DFT results

| compound | symmetry | system | theory | remark | result |
|---|---|---|---|---|---|
| L12 Pt3Co | - | Pt-site Mg, on 1 of 24 sublattice sites | r2SCAN meta-GGA | - | density of states within about 0.4 eV of the Fermi energy 0.743 states/eV per atom; spin polarisation near the Fermi level -21.84 %; largest local spin magnetic moment μ_spin 2.264 Bohr magnetons |
| Mg5Si3 | Fmmm | Si-site Ge (5-fold site), on 1 of 12 sublattice sites | DFT-LDA | - | density of states within about 0.4 eV of the Fermi energy 0.346 states/eV per atom |
| TiHfN2 | R3m | neutral B interstitial, 28 atoms/cell | r2SCAN meta-GGA | - | density of states within about 0.4 eV of the Fermi energy 0.369 states/eV per atom |
| Mo2VNb3Si4 | Amm2 | - | r2SCAN meta-GGA | - | density of states within about 0.4 eV of the Fermi energy 0.625 states/eV per atom; excess enthalpy over a mechanical mixture of P4/mbm Nb2MoSi2 and P4/mbm V2MoSi2 14.05 meV/atom |
| SnPt2Ca2 | C2/m | Sn-site In, on 1 of 6 sublattice sites | HSE12s | - | density of states within about 0.4 eV of the Fermi energy 0.364 states/eV per atom |
| CuNi7Co6 | P3m1 | Ni-site Ag (site 6 of 7), 14.3% Ag-doped | r2SCAN meta-GGA | - | density of states within about 0.4 eV of the Fermi energy 0.879 states/eV per atom; spin polarisation near the Fermi level -69.66 %; largest local spin magnetic moment μ_spin 2.058 Bohr magnetons |
| NiPd2Co7 | P3m1 | Co-site Cu (site 4 of 7), 3.57% Cu-doped | vdW-DF | - | density of states within about 0.4 eV of the Fermi energy 0.983 states/eV per atom; spin polarisation near the Fermi level -63.93 %; cell spin magnetic moment 50.15 Bohr magnetons; largest local spin magnetic moment μ_spin 1.744 Bohr magnetons |
| Au12Pd3V | P4/mmm | neutral vanadium-on-Au antisite (site 2 of 5), 32 atoms/cell | GGA-PBEsol | doubtful: the average over energy may be far from the value at the Fermi level itself, and can even change the other way | density of states within about 0.4 eV of the Fermi energy 0.621 states/eV per atom |
| MoWTaTi | F-43m | - | GGA-PBEsol | - | density of states within about 0.4 eV of the Fermi energy 1.165 states/eV per atom |
| Ni3Sb2As2 | P21/c | Co substituting for Ni (8-fold site), 1 in 12 | HSE06 hybrid DFT | - | density of states within about 0.4 eV of the Fermi energy 0.353 states/eV per atom |
| Pd4Mg3Sb | R-3m | Sb-site As, on 1 of 4 sublattice sites | GGA-PBEsol | - | density of states within about 0.4 eV of the Fermi energy 0.327 states/eV per atom |
| Hf3Nb2Mo3C4 | P3m1 | Ta substituting for Nb (next to 3 Hf, 3 Mo and 6 Nb), 16.7% Ta | HSE06 hybrid DFT | - | density of states within about 0.4 eV of the Fermi energy 0.521 states/eV per atom |
| Co3MnHf2 | R-3m | neutral Hf monovacancy, 24 atoms/cell | GGA-PBEsol | - | density of states within about 0.4 eV of the Fermi energy 1.147 states/eV per atom; spin polarisation near the Fermi level 4.08 %; cell spin magnetic moment 9.805 Bohr magnetons; largest local spin magnetic moment μ_spin 2.075 Bohr magnetons |
| Ca2HfIr3 | P63/mmc | neutral Hf vacancy, 36-atom cell | HSE12 | - | density of states within about 0.4 eV of the Fermi energy 0.399 states/eV per atom |
| Zr2Al4C5 | R-3m | - | LAK | - | density of states within about 0.4 eV of the Fermi energy 0.145 states/eV per atom |
| monoclinic Nb6C5 | C2/m | V substituting for Nb (site 1 of 2), 1 in 18 | HSE06 hybrid DFT | - | density of states within about 0.4 eV of the Fermi energy 0.292 states/eV per atom |
| Pt3Ni3Pd2Fe2 | P1 | - | GGA-PBEsol | - | density of states within about 0.4 eV of the Fermi energy 1.006 states/eV per atom; spin polarisation near the Fermi level -37.59 %; largest local spin magnetic moment μ_spin 2.985 Bohr magnetons; excess enthalpy over a mechanical mixture of P-1 FePdNi3 and P-1 FePdPt3 -24.43 meV/atom |
| La3Ag3Zn8 | C2/m | - | r2SCAN meta-GGA | - | density of states within about 0.4 eV of the Fermi energy 0.536 states/eV per atom |
| Yb2InGe2 | P4/mbm | Cd substituting for In, 1 in 6 | r2SCAN meta-GGA | doubtful: two programs disagree under PBEsol | density of states within about 0.4 eV of the Fermi energy 4.534 states/eV per atom |
| NaBa3Nb2O9 | P-3m1 | N substituting for O (next to 2 Nb), 1 in 18 | r2SCAN meta-GGA | - | density of states within about 0.4 eV of the Fermi energy 0.439 states/eV per atom |
| IrMgSrGe2 | I-4m2 | Ge-site Pb, on 1 of 10 sublattice sites | GGA-PBEsol | - | density of states within about 0.4 eV of the Fermi energy 0.564 states/eV per atom |
| Bi8Ni3Y4 | P-4m2 | - | r2SCAN meta-GGA | - | density of states within about 0.4 eV of the Fermi energy 0.543 states/eV per atom |
| SnGe4Si | Pm | neutral Si-on-Sn antisite (next to 4 Ge), 24 atoms/cell | DFT-LDA | - | density of states within about 0.4 eV of the Fermi energy 0.076 states/eV per atom |
| TcAg2I6 | R-3 | - | HISS | - | density of states within about 0.4 eV of the Fermi energy 0.680 states/eV per atom |
| NbGe2 | P3_212 | - | TM | - | density of states within about 0.4 eV of the Fermi energy 0.352 states/eV per atom |
| GaPt12Y3 | P4/mmm | neutral Pt monovacancy (site 1 of 5), 32 atoms/cell | GGA-PBEsol | - | density of states within about 0.4 eV of the Fermi energy 0.597 states/eV per atom |
| Cr23C6 | Fm-3m | W substituting for Cr (12-fold site), 1 in 23 | LDA (VWN) | - | density of states within about 0.4 eV of the Fermi energy 0.865 states/eV per atom |
| Ga6PdPtBa2 | R-3m | Ga-site Al, on 1 of 18 sublattice sites | HSE06 hybrid DFT | - | density of states within about 0.4 eV of the Fermi energy 0.208 states/eV per atom |
| Mn7YO12 | Im-3 | Mn-site Pt (4-fold site), on 1 of 14 sublattice sites | r2SCAN meta-GGA | not the ground state | density of states within about 0.4 eV of the Fermi energy 0.160 states/eV per atom; spin polarisation near the Fermi level 98.92 %; cell spin magnetic moment 51 Bohr magnetons; largest local spin magnetic moment μ_spin 3.933 Bohr magnetons |
| Al3Cu2Sr | Cmcm | neutral Cu monovacancy, 24 atoms/cell | HISS | - | density of states within about 0.4 eV of the Fermi energy 0.224 states/eV per atom |
| Ru5V4Zr | P4/mmm | - | HISS | - | density of states within about 0.4 eV of the Fermi energy 0.699 states/eV per atom |
| CuNiYMg | F-43m | neutral Ni monovacancy, 32 atoms/cell | HSE06 hybrid DFT | - | density of states within about 0.4 eV of the Fermi energy 0.544 states/eV per atom |